First-principles data

- ZrHf<sub>2</sub>Y (space group P-6m2): PET-MAD-S 1.6 (machine-learned potential) lowest optical phonon at the zone centre (negative if imaginary) 55.71 cm⁻¹
- GeSiN<sub>2</sub>O (space group Cm): GGA-PBE (remark: doubtful) hole mass (harmonic mean over directions) 3.030 m_e